Simulation summary

compound & space group & case & method & remark & result \\
\hline
alpha-NbPd₃(100) surface & - & 7.8 Å slab & PET-OMAD-S (machine-learned potential) & - & γ_surf 2.20 J/m2 \\
B20 manganese monosilicide(001) surface & - & 6.8 Å slab & RPBE & doubtful: it includes the strain energy of another functional's geometry & γ_surf 1.88 J/m2 \\
Mg₂Sn₂As₃ & R3m & neutral Va_Mg (3-fold site), supercell size: 28 atoms & PW91 & - & density of electronic states g(E) within roughly 0.4 eV on either side of the Fermi level 0.359 states/eV per atom \\
InS (indium monosulfide) & - & 2D slab & GGA-PBEsol & - & E_vac − E_VBM 6.41 eV \\